Computed values

rVV10 predicts that VW2S5Te (P3m1, no. 156) has an elastic constant C13 of 15.65 GPa, an elastic constant C33 of 53.57 GPa, an elastic constant C44 of 12.35 GPa, a largest spin moment on one atom of 0.765 μB and a Poisson's ratio (Hill average) of 0.249.
HSE06 gives In4NaI5 (R-3m, no. 166) an elastic constant C13 of 12.15 GPa, an elastic constant C33 of 20.18 GPa, an elastic constant C44 of 10.18 GPa, a Poisson's ratio (Hill average) of 0.315, a longitudinal speed of sound in a polycrystal of 2.235 km/s and a transverse speed of sound in a polycrystal of 1.162 km/s.
r²SCAN predicts that Pb2CaS3 (P-3m1, no. 164) has an elastic constant C13 of 43.60 GPa, an elastic constant C33 of 94.15 GPa, an elastic constant C44 of 46.90 GPa, a Poisson's ratio (Hill average) of 0.258, a longitudinal speed of sound in a polycrystal of 4.187 km/s and a transverse speed of sound in a polycrystal of 2.390 km/s.
LDA gives CoZnRbH6 (P312, no. 149) an elastic constant C13 of 20.74 GPa, an elastic constant C33 of 65.60 GPa, an elastic constant C44 of 10.45 GPa, a Poisson's ratio (Hill average) of 0.317, a longitudinal speed of sound in a polycrystal of 4.367 km/s and a transverse speed of sound in a polycrystal of 2.263 km/s.